With r2SCAN molecular dynamics, we obtain for the recoil ejection of F from the surface of single-layer MoS2 loaded with 1.4 nm⁻² of added F (single trajectory, topmost F bonded to 1 surface S atom and given 2.715 eV of kinetic energy along the outward normal, 1.40 nm² supercell, T = 0 K) a maximum restoring force F_max on F of 1.77 eV/Å, a F height change z − z0 at the peak restoring force of 0.60 Å, an ejection angle from the surface normal as the F clears the surface of 6 degrees, a lateral kinetic energy of the F atom as it clears the surface of 0.01 eV, a lattice kinetic energy as the departing F atom clears the slab of 0.32 eV and a max atomic displacement (slab atoms, at the time of F escape) of 0.60 Å.
Calculations on the recoil ejection of F from the surface of aminated monoclinic HfO2(001), with 3.8 bridging NH2 and 3.8 bridging OH per nm², then modified (added HF: 0.9 per nm²) (10.18 eV primary knock-on atom F, 1.60 Å deeper than the outermost atom, 2 F–Hf bonds to the slab, directed along the normal toward vacuum, 1.06 nm² cell, 0 K, one simulation) with r2SCAN molecular dynamics (remark: the fragment may still share charge with the slab where its flight was stopped) yield a maximum restoring force F_max on F of 2.60 eV/Å, a F height change z − z0 at the peak restoring force of 0.72 Å, an ejection angle from the surface normal as the F clears the surface of 16 degrees, a lateral kinetic energy of the F atom as it clears the surface of 0.28 eV, a lattice kinetic energy as the departing F atom clears the slab of 0.98 eV and a max atomic displacement (slab atoms, at the time of F escape) of 2.09 Å.